With DFT (PBEsol), we obtain for SnGeSiN4 (Pm, No. 6) an average electron effective mass of 0.28 m_0.